DFT results

| formula | space group | case | method | calculated band gap [eV] | experiment |
|---|---|---|---|---|---|
| Cd3 Se4 Sn1 | #121 | - | DFT-HSE06 | 1.59 | - |
| Pt1 Rb2 Se2 | #71 | on the lattice of Rb2PtS2 | DFT-PBEsol | 0.94 | - |
| O6 Pb1 S1 Sr1 | #149 | - | TASK | 2.51 | - |
| Ca1 Lu1 S2 | #194 | - | DFT-HSE06 | 0.00 | - |
| cubic AlAs | - | +1.5% biaxial strain in the (110) plane, other dimensions held | evGW0@r2SCAN | 2.21 | unstrained AlAs (F-43m): band gap = 2.16 eV (approximate) |
| Ta2VCo2Ru | C2/m | - | HSEsol | 0.00 | - |
| ordered CdS$_{0.4}$Te$_{0.6}$ | #119 | - | HISS | 1.76 | - |
| C2 Ga1 Ni1 V4 | #187 | - | DFT-r2SCAN | 0.00 | - |